First-principles data

crystal & symmetry & system & method & remark & result \\
\hline
Sc6As2S & C2/m & - & DFT-r2SCAN & - & electronic density of states near the Fermi level (within about 0.4 eV) 0.837 states/eV per atom; Hill shear modulus 54.06 GPa; VRH-averaged elastic modulus E 133.3 GPa; Hill-averaged Poisson ratio 0.233; longitudinal sound velocity v$_l$ (polycrystalline) 6.161 km/s; transverse elastic wave velocity in the polycrystal 3.634 km/s \\
TaWMo$_2$N$_4$ & P$\bar{3}$m1 & neutral hydrogen in an interstitial position (H$_{i}$), 32-atom cell & rMS-RPBEl & - & electronic density of states near the Fermi level (within about 0.4 eV) 0.345 states/eV per atom \\
Ti$_8$Ru$_5$Ir & P1 & - & PET-OMat-S (machine-learned potential) & - & formation energy from the elements -0.67 eV atom⁻¹ \\
Ta$_3$O$_7$F (010) & Cmmm & 16.0 Å film & DFT-HSE06 & - & ionization potential (IP) 6.55 eV \\
Hf$_4$CuZn & P4/mcc & - & PET-OMat-S (machine-learned potential) & - & Hill shear modulus 27.72 GPa; VRH-averaged elastic modulus E 76.50 GPa; stiffness matrix element C11 147.0 GPa; stiffness matrix element C12 74.59 GPa; stiffness matrix element C13 87.84 GPa; stiffness matrix element C33 165.3 GPa \\
tetragonal FeSi$_2$ & - & niobium replacing silicon (Nb$_{Si}$), 1 in 16 & DFT-HSE06 & - & electronic density of states near the Fermi level (within about 0.4 eV) 0.240 states/eV per atom \\
Ru$_3$WNi$_2$Cu$_2$Al$_8$ & Fmmm & - & HISS+SOC & - & calculated energy band gap 0.00 eV \\
Cs3H5Mn & I4/mcm & neutral hydrogen interstitial (H_i), 36-atom supercell, elemental reference states & DFT-HSE06 & doubtful: it includes the strain energy of another functional's geometry & formation energy E$_f$ 0.48 eV \\